Computed values

Aniline adsorbed on amorphous SiO2 surface with a Si-CH3 density of 4.1 nm⁻² (at a gas pressure of 10 Pa, in a 1.45 nm² simulation cell) was studied in transition-state theory on optB88-vdW//r2SCAN+rVV10 (remark: not checked against measurements; one patch of a glass that a learned potential made; the slab may have a lower form), where its log10 of the equilibrium fractional coverage of the molecular (non-dissociated) precursor state at 250 °C, ignoring its reactions equals -3.6.
S on O's site in bixbyite In2O3 (Ia-3) (charge +1, spin 1/2, about C1 symmetry, nucleus: S with 4 In at 2.36 to 2.81 Å and 1 O at 2.38 Å, part of the defect and with the most spin) was studied in HSE06 (remark: this charge is never the stable one; the isotropic part lacks core polarization), where its smallest-magnitude principal component of A(³³S) equals 24.5 MHz, its principal component of A(³³S) with the second-largest magnitude equals 24.9 MHz and its largest-magnitude principal component of A(³³S) equals 157 MHz.
Within HSE06, Ti_i in monoclinic hafnium(IV) oxide (P21/c) (charge +1, spin 1/2, about Ci symmetry, nucleus: O with 4 Hf at 2.14 to 2.24 Å, 4.81 Å from the atom with the most spin, mean of 2 alike) is found to have a ¹⁷O principal hyperfine coupling constant (smallest in magnitude) of -0.85 MHz, an oxygen-17 hyperfine interaction tensor eigenvalue with the middle absolute value of -0.89 MHz, a principal component of A(¹⁷O) with the largest absolute value of -1.66 MHz and a core spin-polarisation contribution to A_iso(¹⁷O) of 0.12 MHz.
surface decomposition of CH3I* to CH3* + I* on the Si termination of NbSi2(10-12) was studied in rev-vdW-DF2, where its C-I separation at the saddle point for the dissociating bond equals 2.72 Å, its transition-state imaginary-mode wavenumber with immobile slab atoms, sign dropped equals 262 cm-1, its net Bader charge on the adsorbate in the activated complex equals -0.32 e and its ZPVE correction to the forward barrier height equals -0.07 eV.
the tetragonal polymorph of ZrO2 (P42/nmc) with cerium replacing 25% of the host cations (zero stress, one Zr24Ce8O64 special quasirandom structure (SQS)) was studied in r2SCAN+rVV10, where its mean BEC of Ce equals 5.48 e, its mean BEC of Zr equals 5.57 e and its mean BEC of O equals -2.77 e.
Within ωB97X-D3(BJ), gaseous MoOCl(NEtMe)⁻ (doublet, anion of: chloro(ethylmethylamido)oxomolybdenum) is found to have a distance between the molybdenum and oxygen atoms of 1.679 Å, a distance between the molybdenum and chlorine atoms of 2.363 Å, a distance between the molybdenum and nitrogen atoms of 2.002 Å, an angle subtended at Mo by Cl and N of 115 degrees, an angle subtended at Mo by Cl and O of 121 degrees and an angle subtended at Mo by N and O of 124 degrees.
Within r2SCAN+rVV10, the reaction EtOH → OEt* + H* (by O-H scission; EtOH = ethanol) on Pt (111), bare (1.07 nm² surface unit cell) (remark: its electronic state is in doubt) is found to have an atoms-in-molecules (AIM) charge of the reacting Pt atom at the transition state of 0.25 e, an atoms-in-molecules (AIM) charge of the reacting O atom at the transition state of -0.94 e and an atoms-in-molecules (AIM) charge of the reacting H atom at the transition state of 0.21 e.
Within PBEsol on r2SCAN geometries, Au_Ta in cubic tantalum(IV) carbide (Fm-3m) (chemical potentials bounded by the elemental phases or spontaneous vacancy formation, competing compounds not considered) (remark: not checked against measurements) is found to have a heat of solution of bulk gold at the Ta-rich limit of 5.98 eV and a heat of solution of bulk gold at the C-rich limit of 5.55 eV.
surface decomposition of SiHCH3* to SiCH3* + H* on the Si termination of TaSi2(10-12) was studied in harmonic transition-state theory on r2SCAN+rVV10//rev-vdW-DF2 (remark: the same calculation in rev-vdW-DF2 missed its lab check on barriers; the surface itself rearranges), where its log10(k_f/s⁻¹) at 200 °C equals 12.6, its log10(k_f/s⁻¹) at 300 °C equals 12.7 and its log10(k_f/s⁻¹) at 400 °C equals 12.7.
Ni on Si's site in 4H-SiC (P63mc) (on the hexagonal site of Si, net spin 3 μB at charge -1 and 2 μB at charge -2) was studied in HISS (remark: such values missed their lab check), where its free-to-bound emission linewidth at 0 K (electron capture in charge state -1) equals 0.40 eV and its free-to-bound emission linewidth at 0 K (hole capture in charge state -2) equals 0.39 eV.
Within ωB97M-V//ωB97X-D3(BJ), dissociative electron attachment to gas-phase ZnF(NH2) yielding Zn(NH2)⁻ + F (remark: not checked against measurements) is found to have a thermodynamic threshold energy at 0 K of 4.19 eV.
Within r2SCAN+rVV10//rev-vdW-DF2, CN on N-precovered Ru(0001) (5.9 N/nm²) (1.02 nm² surface supercell) (remark: the same calculation in rev-vdW-DF2 missed its lab check on clean surfaces) is found to have a formation energy w.r.t. CH4(g) + NH3(g) + H2(g) of 2.51 eV and a weakening of adsorption relative to the clean surface (positive if weaker) of 0.70 eV.
The Cu_Zn-V_Zn associate in zinc monoxide (charge -1, spin 1, about Cs symmetry, nucleus: Cu with 4 O at 1.82 to 1.93 Å, part of the defect and with the most spin) was studied in r2SCAN on HSE06 geometries (remark: transition-metal guests' couplings missed their lab check; much of the isotropic part may be the PAW potential's error; the orbital term is left out, and may be large), where its A_iso(⁶³Cu) equals -166 MHz.
The Al_Si-O_i associate in elemental silicon (most stable configuration of each charge state) was studied in r2SCAN, where its relaxation volume ΔV_rel of the +1 charge state, Fermi energy at the valence band edge equals 8.9 Å3, its relaxation volume in charge state +1 with the Fermi level at the conduction band minimum equals 6.0 Å3, its biaxial strain coefficient of the defect formation energy ((001) plane, tensile positive), lowest value over all orientations, charge state +1, Fermi energy at the valence-band edge equals -140 meV/%, its (dE_f/dε_∥)_max over orientations, (001) biaxial strain, tension positive, q = +1, E_F = E_VBM equals 76 meV/%, its dE_f/dε for uniaxial stress ∥ [110] (ε > 0 in tension, q = +1, E_F = E_VBM, min. over orientations) equals -70 meV/% and its max ∂E_form/∂ε for [110] uniaxial stress, tension positive, maximum taken over orientations, charge state q = +1, ε_F = VBM equals 141 meV/%.
Within r2SCAN+rVV10, tetragonal (P42/nmc) ZrO2 with Ti on 6.25% of the cation sites (clamped to the polar phase's (111) plane at +1% biaxial strain, in its own lowest orientation, one quasi-random Zr30Ti2O64 cell) is found to have a mean Bader charge on Ti atoms of 2.34 e, a mean Bader charge on Zr atoms of 2.70 e and a mean Bader charge on O atoms of -1.34 e.
lone silver atom on a free-standing one-layer 1H-MoSe2 membrane with one missing Se atom in the top face (at the transition state for crossing the sheet) was studied in r2SCAN+rVV10, where its deformation energy, E_def, of the 2D sheet equals 4.65 eV.
Within r2SCAN with spin–orbit coupling + Boltzmann transport with a constant relaxation time, tetragonal Hf2Pt3 (I4/mmm) (structure optimized with r2SCAN) (remark: the same calculation in r2SCAN missed its lab check on Hall coefficients for a constant mean free path; the lattice has imaginary phonons at 295 K in one or more functionals; a component's sign depends on the scattering that is assumed) is found to have an ordinary low-field Hall coefficient R_H for B ∥ a at 295 K (negative for electrons) of 0.473 ×10⁻¹⁰ m³/C, a low-field ordinary R_H (295 K, H ∥ c) of -0.030 ×10⁻¹⁰ m³/C and an ordinary ⟨R_H⟩ (295 K, B → 0, orientation average) of 0.305 ×10⁻¹⁰ m³/C.
The (111) CTB in cubic boron monoarsenide (F-43m) (rotational twin, ε_zz = +3% (z normal to the twin plane), with the work term at that fixed stress included) was studied in r2SCAN, where its expansion normal to the fault plane equals 0.015 Å and its change in electron potential energy across the fault in the direction of the cation face equals -0.016 eV.
Within PBEsol, SrCu2Ge2 (I4/mmm) (r2SCAN structure) is found to have a product of bulk resistivity and electron mean free path for current along a, with constant mean free path of 14.9 ×10⁻¹⁶ Ω m², a ρ₀λ product along c (constant mean free path approximation) of 10.3 ×10⁻¹⁶ Ω m² and a product of bulk resistivity and electron mean free path ρ_0λ (constant λ, conductivity averaged over directions) of 13.0 ×10⁻¹⁶ Ω m².
A Zn atom (bonded to 4 O; 3.48 Å from the defect) at an O vacancy holding two H (charge +2; as one H on metal and a hydroxyl; the missing O was bonded to 3 In and 1 Zn; nearest metals In at 2.0 Å, Zn at 2.1 Å, In at 2.3 Å, In at 2.7 Å and Ga at 3.1 Å) in amorphous In-Ga-Zn oxide (In:Ga:Zn = 4:2:3) was studied in LAK on r2SCAN geometries (remark: such values missed their lab check; a learned potential made the glass), where its ⁶⁷Zn quadrupolar coupling constant C_Q equals 24.9 MHz.
Within HSE06, monoclinic (P21/c) ZrO2 with Sn on 6.25% of the cation sites and uncompensated vacancies on 3.12% of the O sites (stress-free, one quasi-random Zr30Sn2O62 cell) (remark: not checked against measurements) is found to have a tr(ε^S)/3 (static, relative) of 20.7, an average high-frequency dielectric constant ε_∞ of 4.71, a minimum principal value of the static relative permittivity tensor at fixed strain of 17.5, a middle eigenvalue of the static dielectric tensor at fixed strain of 21.6 and an ε_max^S (static, largest principal value) of 23.1.
An N atom (bonded to H and 2 C, and to Si of the surface) of intact adsorbed HNMe2 on bare (010) surface of NiSi (space group Pnma, b < a and b < c) (coverage 0.89 × 10¹⁴ cm⁻²) was studied in r2SCAN on r2SCAN+rVV10 geometries (remark: the thin slab distorts; the surface is metastable, as it has a lower form), where its ground-state QTAIM charge of N equals -1.37 e, its Bader charge of N with the core hole (hole charge included) equals -1.32 e and its increase in the adsorbate's Bader electron population with the core hole (an overestimate of the charge transfer) equals 0.38.
interstitial hydrogen in amorphous indium gallium zinc oxide (In:Ga:Zn = 3:1:1) (sample average, E_F set to the CBM, μ = ½E(H2)) was studied in DD-PBE0 (remark: a learned potential made the glass; the activation energy is too high, to judge by measurements), where its E_f + E_m (lowest formation energy, long-range migration barrier), q = +1 equals 0.37 eV.
Within HISS, a-In-Ga-O (In:Ga = 2:1) containing an H_i defect (E_F at the CBM, referenced to ½H2) (remark: a learned potential made the glass; not checked against measurements; some of its traps are shallow in r2SCAN, and may ionise in a larger cell) is found to have a root-mean-square deviation of the formation energy from its site average, charge -1 of 0.46 eV.
Within LAK, η-AuSn4 (Ccce) (r2SCAN structure, axes c < a < b) is found to have a Fermi velocity averaged over the Fermi surface of 9.06 ×10⁵ m/s.
Within DD-RSH-CAM, Mn_Ge in germanium (remark: an unsure finite-size correction; not converged with the cell's size; spin-orbit coupling matters here, and is left out; less sure for a partly filled d or f shell; this method missed its lab check) is found to have an acceptor ionization energy (1-/0) of 0.07 eV and a (1-/0) level's depth below the conduction band minimum of 0.64 eV. Experiment gives Ge (Fd-3m) a defect level above the valence band of 0.37 eV (for Mn, acceptor) and a defect level below the conduction band of 0.37 eV (for Mn, acceptor, Hall and photoconductivity).
Y-doped wurtzite GaN with Y on 33.3% of cation sites (unstressed single-domain crystal, disorder represented by a single Ga32Y16N48 quasirandom cell) was studied in r2SCAN+rVV10 (remark: not checked against measurements), where its stiffness coefficient C11 equals 234 GPa, its stiffness coefficient C12 equals 129 GPa, its stiffness coefficient C13 equals 118 GPa, its stiffness coefficient C33 equals 216 GPa and its stiffness coefficient C44 equals 62 GPa.
an isolated pair of neutral Re and Pb atoms (lowest electronic state found, spin-unrestricted) was studied in scalar-relativistic r2SCAN, where its ⟨S²⟩ at 1 Å equals 0.75, its ⟨S²⟩ at 1.1 Å equals 0.75, its ⟨S²⟩ at 1.2 Å equals 0.76, its ⟨S²⟩ at 1.3 Å equals 0.76, its ⟨S²⟩ at 1.4 Å equals 0.79 and its ⟨S²⟩ at 1.5 Å equals 0.83.
Within transition-state theory on r2SCAN+rVV10, the reaction H2 → H* + H* (with one H going to the surface's N) on bare TiN(100) (1.16 nm² cell, gas at 10 Pa) (remark: this method missed its lab check on barriers; with estimated vibrations) is found to have a log10 of the attempt frequency for reaction from the adsorbed state in s⁻¹ at 250 °C of 12.2 and a log10 k_fwd (k_fwd in s⁻¹, adsorbed reactant) at 250 °C of 5.1.
interstitial hydrogen in amorphous InGaZnO4 quenched at 3 K/ps (charge -1, H bonded to an O whose neighbours are Zn at 2.07 Å, In at 2.23 Å, In at 2.47 Å, next O at 2.27 Å from the H) was studied in r2SCAN (remark: a learned potential made the glass; this method's wavenumbers just missed their lab check), where its harmonic ν(O-H) equals 3610 cm-1, its interatomic distance of the O–H bond equals 0.974 Å and its Bader atomic charge of H equals 0.57 e.
Within ωB97X-D3(BJ), the gas-phase protolysis Rh(acac)(cod) + CH3OH → Rh(CH3O)(cod) + Hacac (Hacac: acetylacetone (enol), acac: acetylacetonate, cod: 1,5-cyclooctadiene) is found to have a reacting Rh-O bond length in reactant 1 of 2.05 Å, a Mayer bond order of the first reactant's reacting rhodium–oxygen bond of 0.70, a Hirshfeld stockholder charge of the first reactant's rhodium atom of 0.34 e, a length of the reacting H–O bond in the second reactant of 0.96 Å and a MBO(H–O) for the reacting bond in the second reactant of 0.98.
Within HSE06 on r2SCAN geometries, an In atom (bonded to 5 O at 2.06 to 2.44 Å) in amorphous In-Ga-Zn-O (In:Ga:Zn = 1:2:1) (no defects, quench #1) (remark: such values missed their lab check, which had only other elements; a learned potential made the glass) is found to have a nuclear quadrupole interaction constant C_Q(¹¹⁵In) of -319 MHz.